Computed values

pyrophanite (MnTiO$_3$) in R$\bar{3}$, No. 148 was studied in r²SCAN, where its computed smallest direct gap equals 1.987 eV.

GaInAlN$_3$ in P3m1, No. 156 was studied in GGA-PBE, where its density equals 6.765 g/cm³, its mean distance to the nearest neighbour equals 2.144 Å, its lattice constant a equals 3.075 Å, its lattice constant c equals 7.601 Å and its mean distance from the Ga site to its 6 nearest neighbours equals 2.154 Å.

Ge$_2$Si$_3$C$_3$Sn$_2$ in R3m, No. 160 was studied in r²SCAN (remark: doubtful: it includes the strain energy of another functional's geometry), where its formation energy equals 0.37 eV per atom.

Within r2SCAN+rVV10, ReTiS$_2$Se$_2$ in P3m1, No. 156 is found to have a density of states within about 0.2 eV of the Fermi level of 0.558 states/eV per atom, a spin polarisation near the Fermi level of 60.75 % and a largest spin moment on one atom of 0.710 μB.

WNbS4 in P-6m2 was studied in rev-vdW-DF2, where its density of states within about 0.2 eV of the Fermi level equals 0.435 states/eV per atom.

BaAg$_2$GeS$_4$ in I$\bar{4}$2m, No. 121 ((001) plane strained biaxially by +1%) was studied in GGA-PBEsol, where its lattice constant a equals 6.801 Å, its lattice constant c equals 7.961 Å, its density equals 4.997 g/cm³, its mean distance to the nearest neighbour equals 2.443 Å, its shortest distance from Ag to its first shell of neighbours equals 2.573 Å and its longest distance from Ag to its first shell of neighbours equals 2.573 Å. Experimentally, unstrained BaAg2GeS4 (tetragonal, I-42m) has a = 6.834 Å and a density of 4.898 g/cm³ (calculated from X-ray cell).

AgCuHgI4 in P222 (+2% biaxial strain in the (001) plane) was studied in GGA-PBE, where its longest distance from Ag to its first shell of neighbours equals 2.863 Å and its strain normal to the (001) plane equals -2.350 %.

Y2MnCoO6 in P-6m2 was studied in optB86b-vdW (remark: not the ground state), where its magnetic moment equals 0.56 μB per atom.

MgZnSn$_2$O$_6$ in R3, No. 146 ((0001) plane strained biaxially by +2.4%) was studied in GGA-PBEsol, where its volume equals 11.7 Å³ per atom.

SnPbGe2 in Pmm2 (+1.6% uniaxial strain along [001]) was studied in GGA-PBE, where its lattice constant a equals 4.311 Å, its lattice constant b equals 4.477 Å, its lattice constant c equals 6.566 Å, its density equals 6.175 g/cm³, its mean distance to the nearest neighbour equals 2.660 Å and its shortest distance from Sn to its first shell of neighbours equals 2.715 Å.

NbW$_3$S$_4$Se$_4$ in Pm, No. 6 (uniaxially strained by -0.75% along [010]) was studied in r2SCAN+D3(BJ), where its density of states within about 0.4 eV of the Fermi level equals 0.234 states/eV per atom, its energy relative to the unstrained cell equals 0.736 meV/atom and its uniaxial stress, positive in tension equals -1.564 GPa.

Within GGA-PBE, InAl$_2$ in Immm, No. 71 is found to have a computed band gap of 0.00 eV.

W$_4$Mo in R$\bar{3}$m, No. 166 ((0001) plane strained biaxially by -1%) was studied in PET-OMAD-S (machine-learned potential), where its lowest optical phonon at the zone centre (negative if imaginary) equals 156.9 cm⁻¹.

Within GGA-PBEsol, PtCu in Pm-3m (remark: doubtful: it includes the strain energy of another functional's geometry) is found to have an energy relative to the Cmmm structure of -13.41 meV/atom.

PdCuSn$_8$ in C222, No. 21 was studied in GGA-PBEsol, where its density of states within about 0.2 eV of the Fermi level equals 0.401 states/eV per atom.

Within GGA-PBEsol, Co$_2$AuCu$_3$Sn$_6$ in P312, No. 149 (uniaxially strained by +1.2% along [11$\bar{2}$0]) is found to have a density of states within about 0.4 eV of the Fermi level of 0.520 states/eV per atom and a uniaxial stress, positive in tension of 1.237 GPa.